First-principles data

DFT-HSE06 run on GaAl₃In₆P₁₀ (space group C2, #5) finished: ΔHf = -0.4 eV per atom
optB88-vdW run on yttrium tetraboride (space group P4/mbm, #127) (remark: doubtful: it includes the strain energy of another functional's geometry) finished: ΔHf = -0.7 eV per atom; vs experiment: formation enthalpy = -261.7 kJ/mol (UB4 type, 298 K, reaction calorimetry with Pt)
DFT-r2SCAN run on Li₂AgAsTe₄ (space group I-42m, #121) finished: ΔHf = -0.4 eV per atom
PET-MAD-S 1.6 (machine-learned potential) run on ordered In₀.₆Al₀.₄As (space group C2/m, #12) finished: ΔHf = -0.2 eV per atom
optB86b-vdW run on Sr2PdTeO6 (space group C2/m) (remark: doubtful: it includes the strain energy of another functional's geometry) finished: ΔHf = -2.0 eV per atom
DFT-PBEsol run on Sc4Al3N7 (space group R3m) finished: ΔHf = -1.7 eV per atom
DFT (LDA) run on trinickel silicide (space group Pm-3m, #221) (remark: doubtful: it includes the strain energy of another functional's geometry) finished: ΔHf = -0.5 eV per atom; vs experiment: formation enthalpy = -149 kJ/mol (298 K)
rMS-RPBEl run on Ga₅AlAgSr (space group P4mm, #99) finished: ΔHf = -0.2 eV per atom
PET-MAD-S 1.6 (machine-learned potential) run on KCsH₂Br₄ (space group I422, #97) finished: ΔHf = -1.2 eV per atom
DFT (LDA) run on Pt₂Ti (space group Immm, #71) (remark: doubtful: it includes the strain energy of another functional's geometry) finished: ΔHf = -0.9 eV per atom
DFT-r2SCAN run on K2Cd2F2Br3Cl (space group Pm) finished: ΔHf = -2.0 eV per atom
r2SCAN-L run on titanium arsenide (space group P2₁3, #198) (remark: doubtful: it includes the strain energy of another functional's geometry) finished: ΔHf = -0.8 eV per atom; vs experiment: TiAs (P63/mmc): formation enthalpy = -35.8 kcal/mol (298 K)
rVV10 run on ordered In₀.₆₂₅Ga₀.₃₇₅Se (space group Pm, #6) finished: ΔHf = -0.5 eV per atom
SCAN+rVV10 run on Mn₃SiGe (space group R-3m, #166) (remark: doubtful: it includes the strain energy of another functional's geometry) finished: ΔHf = -0.1 eV per atom
PET-MAD-S 1.6 (machine-learned potential) run on Sr₂KCsSTe₂ (space group Cm, #8) finished: ΔHf = -1.7 eV per atom
r2SCAN+D4 run on LuBiO4 (space group C2/c) finished: ΔHf = -2.2 eV per atom